Simulation summary

We ran r2SCANh on half-Heusler LiMgSb and found that its calculated VBM–CBM gap is 1.91 eV. When LuAgTe2 (P3m1, trigonal) is calculated with DD-r2SCANH with spin-orbit coupling, the calculated VBM–CBM gap is 1.64 eV. When CrTiTaO6 (P42nm) is calculated with r2SCAN+U, the calculated VBM–CBM gap is 2.02 eV. We ran HSE on Ca2CdSb2 (Cmc21, orthorhombic) and found that its calculated VBM–CBM gap is 0.96 eV. We ran GW (G0W0 from r2SCAN) on LT-Mg2NiH4 and found that its calculated VBM–CBM gap is 2.50 eV. As measured, Mg2NiH4 (C2/c) has a band gap of 1.68 eV (low-temperature monoclinic, powder, resistivity and reflection). When Cd2ICl3 (P-3m1, trigonal) is calculated with HSEsol, the calculated VBM–CBM gap is 4.06 eV. We ran HSE on NaNO2 (Pmmn, orthorhombic) and found that its calculated VBM–CBM gap is 4.00 eV. Experimentally, NaNO2 (ferroelectric) has an optical gap of 3.14 eV (single crystal, 293 K). When BiAsO4 (I41/a) is calculated with HSE, the calculated VBM–CBM gap is 4.40 eV.